| formula | space group | case | theory | remark | result |
|---|---|---|---|---|---|
| Mg4P6Sb12S | I-43m | - | MACE-MPA-0 (machine-learned potential) | - | E<sub>form</sub> 0.1 eV per atom |
| Ni<sub>3</sub>CoSi<sub>8</sub> | Pm-3m, cubic | -1.5% uniaxial strain along [110] | r2SCAN | - | electron-phonon coupling constant λ 0.157; electronic mean free path at room temperature 30.92 nm |
| CuCd<sub>2</sub> | I4/mmm, tetragonal | - | TM | - | N(E) within ~0.2 eV of E<sub>F</sub> 0.228 states/eV per atom; average Fermi velocity 13.95 10⁵ m/s |
| Al<sub>2</sub>In<sub>2</sub>N<sub>3</sub>As | Pmm2, orthorhombic | - | HSE06 | without LO-TO splitting | top zone-centre optical mode 619 1/cm |